We ran transition-state theory on rev-vdW-DF2//r2SCAN+rVV10 on bis(ethylcyclopentadienyl)ruthenium adsorbed on a full inhibitor layer of butylphosphonic acid (bound by BuPO3H2 + OH* → PC4H10O3* + H2O; 3.3 per nm²) on a-HfO₂ slab with 6.7 surface OH per nm² (1.19 nm² of surface per supercell) (remark: not checked against measurements; one patch of a glass that a learned potential made; with estimated vibrations) and found that its Arrhenius desorption activation energy of the intact molecule at 250 °C is 0.60 eV, its decadic logarithm of the molecular desorption rate constant in s⁻¹ at 150 °C is 11.1 and its decadic logarithm of the molecular desorption rate constant in s⁻¹ at 250 °C is 12.5.

When an F atom (bonded to C; one of 6 alike) of intact adsorbed hexafluorobutadiene on Ru(0001), with a quarter layer of O in hcp hollows (2×2) (coverage 0.99 per nm²) is calculated with PBEsol ΔSCF on r2SCAN+rVV10 geometries (remark: its lab check passed, but had no case like this; at best metastable, as a reacted form is lower; a bond of the surface opens), the BE(F 1s) relative to the Fermi edge with single-line experimental calibration is 685.38 eV.

When the reaction RhH* + H* → Rh* + H2* on Al/Rh-terminated RhAl(110) is calculated with harmonic transition-state theory on rev-vdW-DF2 (remark: this method missed its lab check on barriers; only an estimate, as no saddle converged), the log₁₀(k1/s⁻¹), forward step, per site with θ = 1 for each adsorbed reactant, T = 200 °C is -1.8, the log₁₀(k1/s⁻¹), forward step, per site with θ = 1 for each adsorbed reactant, T = 300 °C is 0.7, the log₁₀(k1/s⁻¹), forward step, per site with θ = 1 for each adsorbed reactant, T = 400 °C is 2.4 and the lg(k_rev/s⁻¹) at 300 °C, site-normalised, unit coverages is 4.9.

We ran DD-r2SCAN on Fe replacing Si in alpha-quartz silica (P3₂21, No. 154) (overall spin moment 3 μB when the defect charge is +1, 4 μB when it is 0) (remark: such values missed their lab check) and found that its lattice relaxation energy in charge state +1, starting from the relaxed structure of charge state 0 is 1.72 eV, its dimensionless Huang–Rhys coupling constant S for the defect relaxing in charge state +1 from its charge 0 geometry is 55, its effective vibrational quantum ħΩ at charge +1 along the generalized coordinate Q between charge states +1 and 0 is 26 meV, its lattice relaxation energy in charge state 0, starting from the relaxed structure of charge state +1 is 1.30 eV, its dimensionless Huang–Rhys coupling constant S for the defect relaxing in charge state 0 from its charge +1 geometry is 39 and its effective vibrational quantum ħΩ at charge 0 along the generalized coordinate Q between charge states +1 and 0 is 26 meV.

We ran HSE06-D3(BJ)//r2SCAN+rVV10 on the etch step *TiCl + *O + HF(g) + HF(g) → *TiCl-F + *O-H + HF(g) (HF splitting its H-F bond over TiCl and O, with a second HF as the proton's relay) on chlorinated rutile TiO2(110), with 2.6 terminal Cl and 2.6 bridging Cl per nm² (1.15 nm² cell) (remark: not checked against measurements; includes the strain of a crowded layer; other bonds change too; sensitive to the slab's thickness; the product isn't quite the equation's) and found that its ΔE (separated reactants → separated products) is -1.12 eV, its ΔE from separated reactants to adsorbed products, prior to desorption is -1.72 eV and its desorption energy of the volatile product is 0.60 eV.

When gaseous Ti(NEtMe)2 (name: bis(ethylmethylamido)titanium) is calculated with ωB97M-V without VV10//ωB97X-D3(BJ) (remark: not checked against measurements), the mean electronic polarisability at zero frequency is 23.1 Å^3.

When HF/GaN(101̄0) (2.0 molecules nm⁻² adsorbed on the clean surface) (periodic surface cell, 0.99 nm² in area) is calculated with r2SCAN+rVV10, the modification-induced vacuum level shift, measured against the potential deep inside the slab is 0.77 eV.

We ran PBE0-D3(BJ) on gaseous ZrCp(OtBu)3 and found that its dipole moment is 0.38 D, its ε_HOMO is -6.70 eV, its theoretical H-L gap is 6.40 eV, its vibrational zero-point energy is 1208.5 kJ mol⁻¹, its S°_298 is 751 J/(mol K) and its harmonic IR peak position of the most intense band is 1062 cm^-1.

We ran PBEsol on an anatase cell of 12 TiO₂ units in which bismuth replaces 2 of the titanium atoms and 1 oxygen atom is missing (lowest-energy configuration found, relaxed to zero stress, space group P1, parent anatase axes with a ≤ b, single domain at 0 K and constant strain) (remark: the same calculation in r2SCAN+rVV10 missed its lab check; the anatase cell is partly reconstructed) and found that its relative permittivity εr in the b direction from the D–E chord between ±1 MV/cm is 29.7, its P_ind along b (E = 1 MV/cm, stiffer sense) is 2.52 μC/cm², its dielectric energy density at 1 MV/cm applied in the less easily polarised sense of the b axis is 1.25 J/cm³, its P(1 MV/cm) − P(0) along the softer sense of b is 2.57 μC/cm² and its energy storage density at 1 MV/cm along b, in the softer direction is 1.29 J/cm³.

We ran PBE0-D3(BJ)//ωB97X-D3(BJ) on the gas-phase dissociative electron attachment e⁻ + GeH2Me2 → GeHMe2⁻ + H (remark: not checked against measurements) and found that its Eth (thermochemical, 0 K) is 2.31 eV.

We ran HSE06 (partly with r2SCAN force constants) + T-matrix on a vacant As lattice site in aluminum arsenide (net charge +1 e) (remark: not checked against measurements; the defect's scattering is probably a little low; a weak resonance can come from the cell's size; a lower structure may have been missed; this charge state may not be the stable one; rough, as an atom is too loosely held to be harmonic) and found that its ν_res for phonon scattering is 0.95 THz.

When CH₃CCHCCH₂ on Al/Sc-terminated Al₃Sc(111) is calculated with RPBE//rev-vdW-DF2 (remark: the same calculation in rev-vdW-DF2 missed its lab check), the formation energy (reference species: CH₄(g), H₂(g)) is 6.49 eV.

We ran r2SCAN+rVV10 on one CH4 molecule in SiN:H (amorphous, H content 20 at.%, model Si₄₄N₆₂H₂₆) (at one cell's bottleneck, in a ring of 6 Si and 6 N atoms, centred 1.77 Å from the nearest atom of the undisturbed glass, closest contact H to H 1.62 Å, at the transition state) (remark: the glass is a bond-switching model) and found that its 13th highest harmonic frequency of the guest (host atoms fixed) is 430 cm^-1 and its 14th highest harmonic frequency of the guest (host atoms fixed) is 300 cm^-1.

We ran r2SCAN-D4/SMD//B3LYP-D4 on neutral Si–N hydrolysis of SiF₃-NHSiH₃ (Si3N4 cluster model) in water (pure water, 3 explicit water molecules added, via the associative pathway) (remark: this method missed its lab check; ωB97M-V's Si-N barriers are far below those from measured etch rates) and found that its Gibbs energy of activation at 25 °C taken as the largest increase from the reactants or any preceding minimum is 23.8 kJ mol⁻¹ and its log10 of the reaction rate per bond in 1/s from the Eyring equation for pure water at 25 °C is 8.6.

We ran r2SCAN+rVV10 on TaCl5 adsorbed on a full inhibitor layer of butanethiol (bound by BuSH → C4H9S* + ½ H2; 6.1 per nm²) on bare Cu(111) slab (1.48 nm² of surface per supercell) (remark: not checked against measurements) and found that its adsorption energy for molecular (undissociated) adsorption, negative if favourable is -0.52 eV.

When Si-doped wurtzite Al₀.₇₅Sc₀.₂₅N with Si on 6.25% of cation sites and charge-compensating vacancies on 2.08% of cation sites (single-domain (0001) epitaxial film, +3% biaxial strain, alloy modeled by one Al₃₂Sc₁₂Si₃N₄₈ SQS) is calculated with r²SCAN (remark: the same calculation in r2SCAN+rVV10 missed its lab check; functionals disagree widely), the effective piezoelectric coefficient d33,f of a clamped film along the film normal is 18.33 pm/V.

When the [Zr(C₁₀H₁₂N₂O₈)(H₂O)₂] species in an aqueous medium (dodecahedral, singlet, ligand bound by 2 amine N and 4 carboxyl O; ligand, in any protonation state: ethylenediaminetetraacetate) is calculated with ωB97M-V/SMD//B3LYP-D4 with 12 explicit outer waters, the net IAO charge on the outer-sphere waters is -0.11 e.

When a surface Co atom (bonded to 9 Co, and to C of the adsorbate; 0.2 Å above the adsorbate-free surface's top heavy atom; one of 2 alike) beside reacted W(CO)6 (split into C5O5W (on Co) and CO (on Co)) on Co(0001) (clean surface) (surface coverage 1.19 nm⁻²) is calculated with r2SCAN ΔSCF on r2SCAN+rVV10 geometries (remark: its lab check passed, but had no case like this; other products may be lower; about the mean of a spin-split line), the EB(Co 2p3/2) − EB(substrate Co 2p3/2) is -0.21 eV, the Co 2p3/2 BE shift from the substrate line (initial-state part only) is -0.21 eV and the screening component of the substrate-referenced cobalt 2p3/2 binding-energy shift is 0.00 eV.

When an H atom (nearest O at 0.978 and 2.61 Å; its O has Ga at 1.89 Å (which has 4 O), Ga at 2.11 Å (5 O)) at interstitial H (charge 0; as a hydroxyl; nearest metals Ga at 2.4 Å, Ga at 2.6 Å, Ga at 2.6 Å, Ga at 3.2 Å and Ga at 3.2 Å) in amorphous Ga₂O₃ is calculated with r²SCAN (remark: not checked against measurements; a learned potential made the glass; this form is never the stable one in HSE06), the ¹H isotropic hyperfine parameter a is -12 MHz, the smallest-magnitude eigenvalue of the ¹H hyperfine matrix is 7.4 MHz, the intermediate-magnitude principal value of the ¹H hyperfine tensor is -16.8 MHz and the ¹H hyperfine interaction along the principal axis of strongest coupling is -26.7 MHz.

When an O atom (bonded to 2 In, 1 Ga and 1 Zn; 3.99 Å from the defect) at interstitial H (charge +1; as a hydroxyl; nearest metals In at 2.5 Å, In at 2.7 Å, In at 2.7 Å, Ga at 2.7 Å and Ga at 2.8 Å) in amorphous InGaZnO₄ is calculated with LAK on r2SCAN geometries (remark: such values missed their lab check; a learned potential made the glass), the nuclear quadrupole coupling constant C_Q of ¹⁷O is -2.50 MHz.

When the reaction Si-O + HCl → Si-Cl + H-O of one molecule with one Si-O bond in p-OSG (SiCOH) with 2 CH3 per 3 Si (cell composition Si₂₇C₁₈O₄₅H₅₄) (scissile bond of 1.63 Å chosen to give a low-energy transition structure, attacked Si center bearing 3 O and 1 C, departing O 2-fold coordinated by Si with a bond angle of 144°) is calculated with PBE0-D3(BJ) on r2SCAN+rVV10 geometries (remark: the glass is a bond-switching model), the theoretical Eg (Γ point, unreacted cell without the molecule) is 7.82 eV, the theoretical Eg (supercell, Γ, pre-reaction complex) is 7.71 eV, the theoretical gamma-point energy gap of the simulation cell at the TS geometry is 7.18 eV and the theoretical band gap Eg of the simulation cell (Γ point, product) is 7.74 eV.

We ran TASK on r2SCAN geometries on InP (space group F-43m) doped with 3.1×10²⁰ cm⁻³ S occupying 1.56% of the P sublattice (regular array of uncharged dopant atoms, r2SCAN+rVV10-optimized cell of the undoped host, spin-orbit effects omitted) (remark: not checked against measurements) and found that its EF relative to the CB edge (undoped host, rigid bands, equal number of added electrons) is 0.641 eV and its rigid-band DOS at EF of the host at the same n-type carrier concentration is 2.7e+21 per eV per cm³.

When the gas-phase dissociative electron attachment e⁻ + VO(OiPr)2 → V(OiPr)2⁻ + O is calculated with PBE0-D3(BJ)//ωB97X-D3(BJ) (remark: not checked against measurements), the Eth (thermochemical, 0 K) is 5.56 eV.

We ran PBEsol ΔSCF on r2SCAN+rVV10 geometries on a C atom (in C5H4; bonded to 2 C, and to 2 Mo of the surface) of the adsorbed product of the step C5H5* → C5H4* + H* (earlier: Cp is adsorbed alone) on bare Mo(110) (coverage 0.89 per nm²) (remark: not checked against measurements; the product may have lower forms) and found that its core-level C 1s binding-energy shift (relative to C bonded to H and 2 C in gaseous CpH, 1.35 and 1.46 Å from its heavy neighbours, after adding the adsorbate-free surface's work function) is -1.58 eV.

We ran DD-RSH-CAM on Sc on B's site in h-BN (P63/mmc) and found that its q_max (stable charge states) is 1 e and its lower limit of the stable charge states is -1 e.

We ran ωB97M-V//ωB97X-D3(BJ) on the gas-phase dissociative ionization e⁻ + GaEtCl2 → GaCl2⁺ + C2H5 + 2 e⁻ (remark: not checked against measurements) and found that its Eth (thermochemical, 0 K) is 11.15 eV.

We ran LAK on r2SCAN geometries on an In atom (bonded to 6 O; 3.19 Å from the defect) at interstitial H (charge -1; as a hydroxyl; nearest metals In at 2.6 Å, In at 2.6 Å, In at 3.2 Å, Ga at 3.2 Å and In at 3.3 Å) in amorphous oxide of In and Ga in the atomic ratio 3:1 (remark: such values missed their lab check, which had only other elements; a learned potential made the glass; it may ionize in a larger cell; metals trap two of the electrons, and in HSE06 such forms are almost never as stable as charge +1) and found that its QCC C_Q for In-115 is -182 MHz.

We ran r2SCAN ΔSCF on HSE06 geometries on an O atom (bonded to 4 Al at 1.78 to 2.03 Å; 1.5 Å into the amorphous Al2O3 from the interface) in a stack of orthorhombic HfO₂(100) film on an amorphous Al₂O₃ substrate (remark: atoms' shifts narrowly missed their lab check; one small model of the interface; the band offset between the layers probably has the wrong sign) and found that its O 1s core-level shift relative to the mean binding energy inside orthorhombic HfO₂ is 0.49 eV.

When the reaction Ti(N(CH3)2)2* → Ti(CH3NCH2)(N(CH3)2)* + H* on Si-terminated TiSi(210) (axes b < c < a) is calculated with harmonic transition-state theory on r2SCAN+rVV10//rev-vdW-DF2 (remark: the same calculation in rev-vdW-DF2 missed its lab check on barriers; the barrier may be too low, as DFT didn't follow the whole path), the log10 kf(200 °C) in s⁻¹ is 6.3, the log10 kf(300 °C) in s⁻¹ is 7.4, the log10 kf(400 °C) in s⁻¹ is 8.3 and the lg(k_rev/s⁻¹) at 300 °C, site-normalised, unit coverages is 7.3.

We ran rev-vdW-DF2 on adsorbed SiH₂Br on Si–Ti-terminated C54-TiSi₂(131) (lattice constants ordered a < b < c) (remark: this method missed its lab check) and found that its reaction energy to form it from the gases SiH₄, HBr and H₂ is -2.51 eV.

We ran r2SCAN+rVV10 on TiO₂:Sc,Li (rutile, 2 Sc_Ti + 2 Li_i in 8 f.u.) (lowest-energy config. found, stress = 0, SG C2, ideal rutile axes, a ≤ b) (remark: this method missed its lab check; the cell is polar, so this may be a frozen ferroelectric's response; undoped rutile TiO2 comes out much too soft) and found that its ω_soft (E ∥ a) is 193 cm^-1, its soft TO mode frequency for E ∥ b is 208 cm^-1, its soft-mode frequency (E ∥ c) is 87 cm^-1, its soft-mode share of the a-axis lattice permittivity is 0.28, its soft-mode share of the b-axis lattice permittivity is 0.65 and its soft-mode fraction of the ionic dielectric tensor component ε_ion,cc is 0.21.

When the reaction Al(EtCp)Cl* → Al(EtCp)* + Cl* on Al/Co-terminated CoAl(110) is calculated with r2SCAN+rVV10//rev-vdW-DF2 (remark: this method puts whole depositions too far uphill; the slab's lower magnetic state isn't used), the ΔE_rxn (species adsorbed separately) is 0.31 eV.